{"formula": "monoclinic FeP4", "sg": "#14", "xc": "r2SCAN", "ε∞": 17.37, "lowest optic-mode frequency ω_opt,min [cm^-1]": 176, "highest zone-centre phonon wavenumber with the longitudinal-optical (LO) correction [cm^-1]": 529, "maximum refractive index n over all polarization directions": 4.27, "average transverse effective charge of iron [e]": -4.73}
{"formula": "rhombohedral TlI3", "sg": "#166", "xc": "r2SCAN", "ε∞": 7.18}